DFT results

compound	symmetry	system	method	g(EF), electronic density of states per atom at the Fermi level [states/(eV atom)]
Au	#225	free-standing wire, 1.52 nm across and running along [110],, 30 atoms per unit cell	r²SCAN	0.291